Simulation summary

Task: estimate the r2SCAN result for GaGe2Sb in No. 160.
Answer: magnetic moment 0.00 μ_B/atom

Q: What does r2SCAN+rVV10 give for Y3Se2 in No. 166?
A: The magnetic moment is 0.21 μ_B/atom.